Computed values

According to optB88-vdW//rev-vdW-DF2, CH3CNHCH2 on the mixed nickel/silicon-terminated NiSi (111) surface (remark: the same calculation in rev-vdW-DF2 missed its lab check) has a formation energy referenced to gas-phase CH4, NH3 and H2 of 2.26 eV. At the one-shot HSE06 on r2SCAN+rVV10 orbitals and geometries level, an unsupported 6-cation-layer (100) slab cleaved from ferroelectric o-ZrO2 (Pca21) (polar axis c, with 2 NH3 taken up on each face per 26 Å² cell) (remark: not checked against measurements) shows a surface formation energy (mean of both faces, relative to the crystal and free NH3 at 0 K) of 0.56 J m-2, a ΔE vs. bulk m-phase (P21/c) and free NH3 at 0 K of 213.3 meV per cation, an energy of the parent bulk crystal relative to the bulk monoclinic (P21/c) phase of 62.4 meV per cation and a total-energy change on adsorption per NH3 added to the pristine slab (negative if stabilizing) of -0.650 eV. According to RPBE//rev-vdW-DF2, the reaction Al(CH3)3I* + ScI2* → Al(CH3)2I* + Sc(CH3)I2* on Al/Sc-terminated Al3Sc(111) (remark: this method puts whole depositions too far uphill; an adsorbate has partly split) has a reaction energy with each species adsorbed separately of -0.37 eV. According to r2SCAN meta-GGA, a Zn atom (bonded to 4 O; 3.65 Å from the defect) at an O vacancy holding two H (charge 0; as two H on metals; the missing O was bonded to 3 In; nearest metals In at 2.0 Å, In at 2.3 Å, In at 2.8 Å, Zn at 3.5 Å and Zn at 3.6 Å) in a-InZnO (In:Zn = 1:5) (remark: such values missed their lab check; a learned potential made the glass) has a ⁶⁷Zn quadrupolar coupling constant C_Q of 25.1 MHz and a η_Q of 0.56.